Ba7Cd2Zn4Hf4O21 in Cm | r²SCAN | lattice thermal conductivity in r2SCAN at 300 K in the best direction: 1.60 W/(m K)
GeLa2O8SiTl2 in P21, no. 4, temperature: 300 | r²SCAN | lattice thermal conductivity in r2SCAN at 300 K in the best direction: 1.50 W/(m K) | mean lattice thermal conductivity with one isotope of each element at 300 K by the Boltzmann equation in r2SCAN: 1.46 W/(m K) | share of the heat-carrying phonons' scattering that is by four-phonon collisions at 300 K by the Boltzmann equation in r2SCAN: 7.2 % | free path beyond which half of the heat is carried at 300 K by the Boltzmann equation in r2SCAN: 26.4 nm | lattice thermal conductivity along a at 300 K by the Boltzmann equation in r2SCAN: 1.37 W/(m K) | lattice thermal conductivity along b at 300 K by the Boltzmann equation in r2SCAN: 1.50 W/(m K)